Computed values

Calculations on the gas-phase reaction AlH2(OtBu) → AlH2 + OtBu with a collision-limit estimate on PBE0-D3(BJ) (remark: not checked against measurements) yield a maximum possible log10 k∞ at 200 °C, k∞ in s⁻¹ of -32.4, a maximum possible log10 k∞ at 300 °C, k∞ in s⁻¹ of -23.5 and a maximum possible log10 k∞ at 400 °C, k∞ in s⁻¹ of -17.3.

Calculations on the gas-phase reaction [InH2(NEt2)]2 → 2 InH2(NEt2) with a collision-limit estimate on ωB97M-V//PBE0-D3(BJ) (remark: not checked against measurements) yield a maximum possible log10 k∞ at 200 °C, k∞ in s⁻¹ of -1.7, a maximum possible log10 k∞ at 300 °C, k∞ in s⁻¹ of 2.3 and a maximum possible log10 k∞ at 400 °C, k∞ in s⁻¹ of 5.0.

Calculations on the gas-phase reaction SnCl2(OH2) → SnCl2 + H2O with a collision-limit estimate on r2SCAN-D4//PBE0-D3(BJ) (remark: not checked against measurements) yield a maximum possible log10 k∞ at 200 °C, k∞ in s⁻¹ of 9.4, a maximum possible log10 k∞ at 300 °C, k∞ in s⁻¹ of 10.7 and a maximum possible log10 k∞ at 400 °C, k∞ in s⁻¹ of 11.6.

With a collision-limit estimate on ωB97M-V//PBE0-D3(BJ), we obtain for the gas-phase reaction Se(NH2)2 → Se(NH2) + NH2 (remark: not checked against measurements) a maximum possible log10 k∞ at 200 °C, k∞ in s⁻¹ of -6.7, a maximum possible log10 k∞ at 300 °C, k∞ in s⁻¹ of -2.3 and a maximum possible log10 k∞ at 400 °C, k∞ in s⁻¹ of 0.8.

With a collision-limit estimate on CCSD(T)//PBE0-D3(BJ), we obtain for the gas-phase reaction [Zr(NH2)4]2 → 2 Zr(NH2)4 (remark: not checked against measurements) a maximum possible log10 k∞ at 200 °C, k∞ in s⁻¹ of 1.6, a maximum possible log10 k∞ at 300 °C, k∞ in s⁻¹ of 5.0 and a maximum possible log10 k∞ at 400 °C, k∞ in s⁻¹ of 7.3.

With a collision-limit estimate on CCSD(T)//PBE0-D3(BJ), we obtain for the gas-phase reaction TaCl4(OEt) → TaCl4 + OEt (remark: not checked against measurements) a maximum possible log10 k∞ at 200 °C, k∞ in s⁻¹ of -25.1, a maximum possible log10 k∞ at 300 °C, k∞ in s⁻¹ of -17.3 and a maximum possible log10 k∞ at 400 °C, k∞ in s⁻¹ of -11.8.

With a collision-limit estimate on CCSD(T)//PBE0-D3(BJ), we obtain for the gas-phase reaction Y(nPr)Cl2 → YCl2 + nPr (remark: not checked against measurements) a maximum possible log10 k∞ at 200 °C, k∞ in s⁻¹ of -11.8, a maximum possible log10 k∞ at 300 °C, k∞ in s⁻¹ of -6.4 and a maximum possible log10 k∞ at 400 °C, k∞ in s⁻¹ of -2.5.

Calculations on the gas-phase reaction ReCp(CO)3 → ReCp(CO)2 + CO with a collision-limit estimate on ωB97M-V//PBE0-D3(BJ) (remark: not checked against measurements) yield a maximum possible log10 k∞ at 200 °C, k∞ in s⁻¹ of -12.7, a maximum possible log10 k∞ at 300 °C, k∞ in s⁻¹ of -7.4 and a maximum possible log10 k∞ at 400 °C, k∞ in s⁻¹ of -3.7.

With a collision-limit estimate on PBE0-D3(BJ), we obtain for the gas-phase reaction SnMe2Cl2 → SnMeCl2 + Me (remark: not checked against measurements) a maximum possible log10 k∞ at 200 °C, k∞ in s⁻¹ of -11.9, a maximum possible log10 k∞ at 300 °C, k∞ in s⁻¹ of -6.6 and a maximum possible log10 k∞ at 400 °C, k∞ in s⁻¹ of -2.8.

With a collision-limit estimate on ωB97M(2)//PBE0-D3(BJ), we obtain for the gas-phase reaction NbCl4(NHtBu) → NbCl4 + NHtBu (remark: not checked against measurements) a maximum possible log10 k∞ at 200 °C, k∞ in s⁻¹ of -9.8, a maximum possible log10 k∞ at 300 °C, k∞ in s⁻¹ of -4.6 and a maximum possible log10 k∞ at 400 °C, k∞ in s⁻¹ of -1.0.

With a collision-limit estimate on ωB97M-V//PBE0-D3(BJ), we obtain for the gas-phase reaction Ru(CO)4(CNMe) → Ru(CO)4 + CNMe (CNMe: methyl isocyanide) (remark: not checked against measurements) a maximum possible log10 k∞ at 200 °C, k∞ in s⁻¹ of 1.2, a maximum possible log10 k∞ at 300 °C, k∞ in s⁻¹ of 4.1 and a maximum possible log10 k∞ at 400 °C, k∞ in s⁻¹ of 6.2.

Calculations on the gas-phase reaction BH2(SiH3) → BH(SiH3) + H with a collision-limit estimate on CCSD(T)//PBE0-D3(BJ) (remark: not checked against measurements) yield a maximum possible log10 k∞ at 200 °C, k∞ in s⁻¹ of -29.9, a maximum possible log10 k∞ at 300 °C, k∞ in s⁻¹ of -21.7 and a maximum possible log10 k∞ at 400 °C, k∞ in s⁻¹ of -16.0.